First-principles data

| Formula | Case | Functional | Remark | Minimum energy thermochemically required for the reaction at 0 K [eV] |
|---|---|---|---|---|
| electron-induced heterolytic cleavage of gas-phase Si(SiH$_{3}$) into the Si cation and the SiH$_{3}$ anion | - | ωB97M-V//ωB97X-D3(BJ) | not checked against measurements | 8.98 |
| gas-phase dissociative ionization e⁻ + GaCl2(OSiMe3) → GaCl2 + OSiMe3⁺ (rearranged) + 2 e⁻ | - | B2GP-PLYP-D3(BJ)//ωB97X-D3(BJ) | not checked against measurements | 10.48 |
| gas-phase dissociative ionization e⁻ + Ru(chd)(CO) → Ru(CO)⁺ + chd + 2 e⁻ | chd: 1,3-cyclohexadiene | ωB97M-V//ωB97X-D3(BJ) | not checked against measurements; far from the other functionals | 9.87 |
| the gas-phase ion-pair formation e⁻ + InCl2(OtBu) → InCl2⁻ + OtBu⁺ (rearranged) + e⁻ | - | PBE0-D3(BJ)//ωB97X-D3(BJ) | not checked against measurements | 5.54 |
| electron-impact ion-pair formation from gas-phase SeO$_{2}$Br giving SeOBr⁺ and O⁻ | - | CCSD(T)//ωB97X-D3(BJ) | not checked against measurements | 10.35 |
| gas-phase ion-pair formation e⁻ + Mn(EtCp) → Mn⁺ + EtCp⁻ + e⁻ | - | B2GP-PLYP-D3(BJ)//ωB97X-D3(BJ) | not checked against measurements | 7.91 |
| gas-phase ion-pair formation e⁻ + Mg(tBu)Cl → MgCl⁻ + tBu⁺ + e⁻ | - | PBE0-D3(BJ)//ωB97X-D3(BJ) | not checked against measurements | 7.07 |
| gas-phase dissociative ionization e⁻ + AlCl2(NHMe) → AlCl2⁺ + NHMe + 2 e⁻ | - | ωB97M-V//ωB97X-D3(BJ) | not checked against measurements | 12.05 |
| gas-phase DEA channel CF$_{3}$CHFCF$_{3}$ + e⁻ → CF$_{3}$CHFCF$_{2}$⁻ (rearranged) + F | parent molecule: 1,1,1,2,3,3,3-heptafluoropropane | ωB97M-V//ωB97X-D3(BJ) | not checked against measurements | 2.43 |
| gas-phase dissociative electron attachment e⁻ + Zr(NEtMe) → Zr + NEtMe⁻ | - | CCSD(T)//ωB97X-D3(BJ) | not checked against measurements; a ground state's spin is unsure; an atom's spin-orbit lowering may be too small | 2.98 |
| gas-phase dissociative ionization e⁻ + MePO3H2 → CH2P(O)(OH)2⁺ (rearranged) + H + 2 e⁻ | parent molecule: methylphosphonic acid | PBE0-D3(BJ)//ωB97X-D3(BJ) | not checked against measurements | 12.46 |
| the gas-phase ion-pair formation e⁻ + MoCp2Br → MoCp2⁺ + Br⁻ + e⁻ | - | B2GP-PLYP-D3(BJ)//ωB97X-D3(BJ) | not checked against measurements | 5.82 |
| the gas-phase dissociative electron attachment e⁻ + GaH3(CO) → GaH3⁻ + CO | - | r2SCAN-D4//ωB97X-D3(BJ) | not checked against measurements | -0.04 |
| electron-induced dipolar dissociation of gaseous Hf(OH)$_{3}$ into Hf(OH)$_{2}$⁺ and OH⁻ | - | B2GP-PLYP-D3(BJ)//ωB97X-D3(BJ) | not checked against measurements | 10.27 |
| the gas-phase dissociative electron attachment e⁻ + TiF4(C2H4) → TiF3(C2H4)⁻ + F | - | B2GP-PLYP-D3(BJ)//ωB97X-D3(BJ) | not checked against measurements | 3.32 |
| dissociative electron capture by gaseous MoHF$_{5}$ to give MoF$_{5}$ + H⁻ | - | CCSD(T)//ωB97X-D3(BJ) | not checked against measurements; some of this molecule's thresholds have a large triples correction | 0.45 |
| electron-impact ion-pair formation from gas-phase CFBrI giving CFI⁺ and Br⁻ | - | B2GP-PLYP-D3(BJ)//ωB97X-D3(BJ) | not checked against measurements | 8.06 |
| gas-phase dissociative electron attachment e⁻ + AlH3(NCMe) → AlH2(NCMe)⁻ + H | NCMe: acetonitrile | ωB97M-V//ωB97X-D3(BJ) | not checked against measurements | 2.70 |
| electron-impact ion-pair formation from gas-phase SiBrI$_{2}$ giving SiI$_{2}$⁺ and Br⁻ | - | r2SCAN-D4//ωB97X-D3(BJ) | not checked against measurements | 7.69 |
| gas-phase ion-pair formation e⁻ + AlMe2(OPh) → AlMe(OPh)⁺ (rearranged) + CH3⁻ + e⁻ | - | B2GP-PLYP-D3(BJ)//ωB97X-D3(BJ) | not checked against measurements | 9.89 |
| the gas-phase dissociative electron attachment e⁻ + HfCp(NH2) → HfCp⁻ + NH2 | - | PBE0-D3(BJ)//ωB97X-D3(BJ) | not checked against measurements | 3.92 |
| gas-phase dissociative ionization e⁻ + ZrCl2(OMe) → ZrCl2⁺ + OCH3 + 2 e⁻ | - | PBE0-D3(BJ)//ωB97X-D3(BJ) | not checked against measurements | 12.30 |
| electron-impact ion-pair formation from gas-phase WFCl giving WCl⁺ and F⁻ | - | r2SCAN-D4//ωB97X-D3(BJ) | not checked against measurements; a ground state's spin is unsure | 10.36 |
| GeCl(OH)$_{2}$⁺ + Cl + 2e⁻ channel in electron ionization of gaseous GeCl$_{2}$(OH)$_{2}$ | - | CCSD(T)//ωB97X-D3(BJ) | not checked against measurements | 11.97 |